Computed values

At the HSE06 on r2SCAN geometries level, a Ga atom (neighbours O at 1.81, 1.83 and 1.83 Å; nearest metal Zn at 2.91 Å; 1.77 Å from the defect) with the most spin in its sphere at an O vacancy with one H 4.0 Å away (charge 0; as H on metal; the missing O was bonded to 2 In and 2 Zn; the metals nearest to the vacant site are Ga at 1.8 Å, In at 2.0 Å, Zn at 2.1 Å, Zn at 2.8 Å and Zn at 3.3 Å) in amorphous phase of In-Ga-Zn-O with 1:1:2 cation stoichiometry (remark: not checked against measurements; a learned potential made the glass; this method's Ga and In couplings were 30 to 70% too small in two measured radicals; the isotropic part lacks core polarization; this form is never the stable one in HSE06) shows an a_iso for ⁶⁹Ga of 827 MHz, a gallium-69 principal hyperfine value of least magnitude of 772 MHz, an intermediate-magnitude ⁶⁹Ga A-tensor principal component of 774 MHz and a principal ⁶⁹Ga hyperfine coupling constant of largest magnitude of 936 MHz. According to RPBE-D3//r2SCAN+rVV10, CO adsorbed on hydroxylated tetragonal SrTiO3(001), SrO-ended, with 3.3 OH that bridge two Sr and 3.3 lattice OH per nm² (coverage 0.83 per nm², intact) (remark: not checked against measurements; the real surface's reconstruction is left out; the surface is metastable, as it has a lower form; a bond of the surface opens) has a ΔE_ads (negative means binding) of 0.08 eV. According to DD-r2SCAN, N on the B site (N_B) in cubic boron nitride (net spin moment: 1 μB for charge +1, 0 μB for charge 0) (remark: such values missed their lab check) has a vertical PL energy, conduction band electron captured by the defect at q = +1 of 2.43 eV, an E_abs for electron photoemission to the conduction band from q = 0 (vertical) of 4.46 eV, a vertical transition energy for radiative hole capture, initial charge state 0 of 2.22 eV and a vertical valence-band-to-defect transition energy, initial charge +1 of 4.25 eV. According to one-shot HSE06 on r2SCAN+rVV10 orbitals and geometries, a Pca2_1 Hf0.5Zr0.5O2 (011) slab in vacuum (8 cation layers) (c as the polar axis, Hf layers alternating with Zr layers, each surface carrying 5 adsorbed H2O per 37 Å²) (remark: not checked against measurements; the bare film is only metastable; some molecules are loosely bound and turn easily; sensitive to the arrangement of H) has an ionisation potential shift relative to the clean slab (measured from the bulk valence band maximum, averaged over the two faces) of 0.25 eV.